First-principles data

A vacancy of O in monoclinic HfO2 (P21/c) (in its lowest form at each charge) was studied in r2SCAN (remark: not checked against measurements), where its lowest eigenvalue of the elastic dipole tensor in charge state 0 (positive for lattice expansion) equals -2.7 eV, its second-largest principal component of the elastic dipole tensor for charge state 0 (positive if the defect expands the lattice) equals -1.3 eV and its maximum eigenvalue of the elastic dipole tensor P_ij for q = 0 (positive = expansive) equals -1.1 eV.

Interstitial Sn in 4H-SiC (P63mc) (in the lowest form on its migration path) was studied in r2SCAN (remark: depends on the cell's size; not checked against measurements), where its lowest eigenvalue of the elastic dipole tensor in charge state 0 (positive for lattice expansion) equals 21.0 eV, its second-largest principal component of the elastic dipole tensor for charge state 0 (positive if the defect expands the lattice) equals 31.1 eV and its maximum eigenvalue of the elastic dipole tensor P_ij for q = 0 (positive = expansive) equals 55.2 eV.

Within r2SCAN, As incorporated on the Al sublattice (As_{Al}) in alpha-alumina (#167) (minimum-energy configuration at every charge state) (remark: not checked against measurements) is found to have a lowest eigenvalue of the elastic dipole tensor in charge state 0 (positive for lattice expansion) of 11.9 eV, a second-largest principal component of the elastic dipole tensor for charge state 0 (positive if the defect expands the lattice) of 16.7 eV and a maximum eigenvalue of the elastic dipole tensor P_ij for q = 0 (positive = expansive) of 16.7 eV.